crystal, symmetry, case, method, result, experiment
Sr₂Rh₄NiP₃, "P4̄m2, no. 115", -, DFT (PBEsol), density 7.497 g cm⁻³; avg. NN distance rNN 2.517 angstrom; a-axis length 4.121 angstrom; c-axis lattice parameter 9.633 angstrom; average distance from the P site to its first coordination shell 2.402 angstrom, -
PbZrN₂, "I4̄2d, no. 122", -, r2SCAN meta-GGA, density 7.276 g cm⁻³; avg. NN distance rNN 2.204 angstrom; a-axis length 5.554 angstrom; c-axis lattice parameter 9.659 angstrom; average distance from the Pb site to its 4 nearest neighbors 2.583 angstrom, -
MnFe₅Pt₂, "I4/mmm, no. 139", -, DFT (PBEsol), density 11.96 g cm⁻³; avg. NN distance rNN 2.555 angstrom; a-axis length 5.110 angstrom; c-axis lattice parameter 7.705 angstrom; average distance from the Pt site to its 8 nearest neighbors 2.598 angstrom, -
Ti₂S₃Se, "P3m1, no. 156", -, r2SCAN+D3(BJ), density 3.838 g cm⁻³; avg. NN distance rNN 2.455 angstrom; a-axis length 3.369 angstrom; c-axis lattice parameter 11.92 angstrom; average distance from the Ti site to its 6 nearest neighbors 2.468 angstrom, -
VW3S2Se6, P-6m2, -, rev-vdW-DF2, density 7.974 g cm⁻³; avg. NN distance rNN 2.490 angstrom; a-axis length 3.269 angstrom; c-axis lattice parameter 25.66 angstrom; average distance from the V site to its 6 nearest neighbors 2.481 angstrom, -
Al2GaTe3, C2/m, -, HSE06+D3, density 4.447 g cm⁻³; avg. NN distance rNN 2.578 angstrom; a-axis length 18.05 angstrom; cell length b 4.082 angstrom; c-axis lattice parameter 10.70 angstrom; lattice parameter β (conventional cell) 106.3 deg, -
CaPdCl₄, "I4/mcm, no. 140", -, HSE06 hybrid DFT, density 3.372 g cm⁻³; avg. NN distance rNN 2.413 angstrom; a-axis length 6.783 angstrom; c-axis lattice parameter 12.35 angstrom; average distance from the Pd site to its 4 nearest neighbors 2.314 angstrom, -
TaW₇, "I4/mmm, no. 139", -, DFT (PBEsol), density 19.19 g cm⁻³; avg. NN distance rNN 2.736 angstrom; a-axis length 4.475 angstrom; c-axis lattice parameter 12.69 angstrom; average distance from the W site to its 8 nearest neighbors 2.741 angstrom, -
fcc platinum, -, -2.4% uniaxial strain along [001], r2SCAN meta-GGA, density 21.18 g cm⁻³; avg. NN distance rNN 2.771 angstrom; d_min(Pt–first shell) 2.771 angstrom; longest center-to-vertex distance in the Pt coordination polyhedron 2.819 angstrom; mean lateral strain ε_lat 1.089 %, unstrained Pt (Fm-3m): density 21.4 g/cm³ (at STP)
Mg3Cu2Pb2P4, P-3m1, -, r2SCAN meta-GGA, density 5.594 g cm⁻³; avg. NN distance rNN 2.565 angstrom; a-axis length 3.911 angstrom; c-axis lattice parameter 16.54 angstrom; average distance from the Pb site to its 7 nearest neighbors 3.371 angstrom, -
SnC₈Si₃, "P3m1, no. 156", -, DFT (PBEsol), density 4.299 g cm⁻³; avg. NN distance rNN 1.739 angstrom; a-axis length 2.783 angstrom; c-axis lattice parameter 17.22 angstrom; average distance from the C site to its 4 nearest neighbors 1.725 angstrom, -
La₂FeCuGe₂, "P6̄m2, no. 187", -, DFT (PBEsol), density 7.137 g cm⁻³; avg. NN distance rNN 2.690 angstrom; a-axis length 4.248 angstrom; c-axis lattice parameter 8.074 angstrom; average distance from the Fe site to its 3 nearest neighbors 2.453 angstrom, -